crystal; symmetry; system; method; remark; result; expt.
orthorhombic perovskite NaCoF₃; -; (1 0 0) facet, 8.4 Å film; DFT-PBEsol; not the ground state; largest spin moment on one atom 2.610 μB; -
Co3PtNi2; C2/m; (110) surface, 9.7 Å film; hybrid DFT (HSE06); -; "density of states within about 0.2 eV of the Fermi level 0.286 states/eV per atom; spin polarisation near the Fermi level -8.14 %; largest spin moment on one atom 2.390 μB"; -
CuSn4; P4/nbm; (100) surface, 6.3 Å film; hybrid DFT (HSE06); doubtful; density of states within about 0.2 eV of the Fermi level 0.298 states/eV per atom; -
Mn₅FeCo₆; Cmmm; (0 1 0) facet, 17.9 Å film; DFT-PBEsol; -; net moment 2.07 μB per atom; -
ordered W₀.₂₅Mo₀.₇₅Ru; P6̄m2; (112̄0) facet, 4.1 Å film; AM05; -; density of states within about 0.2 eV of the Fermi level 1.260 states/eV per atom; -
LaLuRh₅B₄; Fmm2; -; DFT (LDA); doubtful: it includes the strain energy of another functional's geometry; energy of formation -0.68 eV per atom; -
Ti₄Nb₂Mo; P1̄; -; PET-OMAD-S (machine-learned potential); -; lowest optical phonon at the zone centre (negative if imaginary) 96.82 cm⁻¹; -
ordered In₀.₂₅Al₀.₇₅N; Cmmm; Al_In[0] center, 32-atom cell; DFT-PBEsol; -; "calculated widest gap near the Fermi level 3.021 eV; calculated gap between filled and empty levels 3.021 eV"; -
ScCuSSe; C2/m; (100) surface, 6.2 Å film; HSE06+BSE; -; binding energy of the lowest direct exciton 0.612 eV; -
ThPo₂Br₂; C2/m; (0 0 1) facet, 6.7 Å film; BEEF-vdW; doubtful: it includes the strain energy of another functional's geometry; surface energy 0.06 J/m²; -
copper sesquioxide; Fdd2; (0 1 0) facet, 5.9 Å film; DFT (r2SCAN); -; electron affinity 6.75 eV; -
PbO2; C2/m; (001) surface, 8.4 Å film; HISS; -; calculated band gap 1.64 eV; bulk PbO2 (β, P42/mnm): optical gap 1.7 eV
Ni₃ZnC; Pm3̄m; -; MN15-L; -; density of states within about 0.4 eV of the Fermi level 0.665 states/eV per atom; -
magnesium carbodiimide; R3̄m; Ta_Mg center, 1 in 16; DFT (LDA); -; "net spin moment of the cell 3 μB; largest spin moment on one atom 1.771 μB"; -
Mg₄NiO₅; C2/m; -; mBJ; -; "calculated widest gap near the Fermi level 5.056 eV; calculated gap between filled and empty levels 5.056 eV"; -
PdNi₅PtGe₄; P3m1; Pt_Ge[0] center (7-fold site), 33-atom cell, from the pure elements; BEEF-vdW; doubtful: it includes the strain energy of another functional's geometry; defect formation energy 1.30 eV; -
RuPt₃; P4/mmm; (1 1 0) facet, 5.8 Å film; DFT (r2SCAN); doubtful; density of states within about 0.2 eV of the Fermi level 1.160 states/eV per atom; -
LaPdNiSb₂; P4/nmm; (1 0 0) facet, 4.6 Å film; BEEF-vdW; -; work function 4.29 eV; -
MgZr₃Pt₂PdAl₂; Amm2; (0 1 0) facet, 6.2 Å film; hybrid DFT (HSE06); -; calculated band gap 0.00 eV; -
silver(I) tricyanomethanide; Ima2; -; HISS; -; "calculated smallest direct gap 5.368 eV; hole mass (harmonic mean over directions) 2.086 m_e"; -
ordered In₀.₇₅Ga₀.₂₅P₀.₂₅Sb₀.₇₅; P1; Inᵢ[0] center, 32-atom cell, from the pure elements; DFT (LDA); doubtful: it includes the strain energy of another functional's geometry; defect formation energy 1.38 eV; -
Rb₂TeCl₂Br₄; I4/m; (1 0 1) facet, 6.1 Å film; DFT (r2SCAN); -; surface energy 0.07 J/m²; -
ordered Hf₀.₈Ti₀.₂S₀.₈Se₁.₂; P3m1; v_S[0] center (site 1 of 4), 45-atom cell, from the pure elements; r2SCAN+D3(BJ); -; defect formation energy 4.63 eV; -
ULa₂O₆; P3̄m1; (112̄0) facet, 3.9 Å film; hybrid DFT (HSE06); -; calculated smallest direct gap 3.928 eV; -